Computed values

crystal, case, method, Cr–O bond length to the ligand's carbonyl group [Å], Cr–OOH distance [Å], shortest Cr–O(water) distance [Å], length of the longest chromium–water bond [Å]
[Cr(C₅H₇O₂)(OH)(H₂O)₃]⁺(aq), "octahedral, quartet, ligand bound by 2 carbonyl O; ligand, in any protonation state: acetylacetonate", B3LYP-D4/C-PCM with no outer waters, 1.933, 1.875, 2.074, 2.110